First-principles data

1. hydroxylated α-cristobalite SiO2(101) (single silanols, 4.9 OH/nm²), C atom (in C6H20InN3; bonded to 3 H and N; 1.5 Å above the adsorbate-free surface's top heavy atom; one of 5 alike) of reacted In(NMe2)3 (turned into C6H20InN3 (with H2 from the slab, on O)), areal coverage of 0.61 per square nanometer: HSE06 ΔSCF on r²SCAN+rVV10 geometries (remark: its lab check passed, but had no case like this; other products may be lower) binding energy E_b of the carbon 1s level with respect to the vacuum level of the surface without adsorbates (calibrated to one measured line) 292.14 eV